First-principles data

compound, space group, theory, enthalpy of formation [eV atom⁻¹]
Ga3AlN4, P63mc, HSE06, -0.8
hexagonal CrFeO5Sr2, No. 194, r2SCAN+U, -2.5
hexagonal BN2V, No. 186, r2SCAN, -0.9
monoclinic Ag5BiS3Se, No. 4, r2SCAN+rVV10, -0.2
Ge2Sb4Se3, R-3m, r2SCAN+rVV10, -0.1
monoclinic C3SnSr2, No. 11, r2SCAN+rVV10, -0.3
triclinic Ca2Hf5O12, No. 2, r2SCAN, -3.7
rhombohedral CoO3Rh, No. 161, r2SCAN, -1.1
triclinic AsSbSe4, No. 1, r2SCAN+rVV10, -0.2
rhombohedral NV3Zn, No. 166, r2SCAN, -0.6
orthorhombic In2N3Y, No. 31, r2SCAN, -0.7
monoclinic CEuNi3Sm4, No. 11, r2SCAN, -0.2
cubic Co6GeW, No. 225, r2SCAN, 0.2
trigonal AlPdScTe5, No. 156, r2SCAN+rVV10, -0.7
Cu2Au4O3, C2, r2SCAN, -0.3
Ir2Si3Te3, R-3, r2SCAN+rVV10, -0.4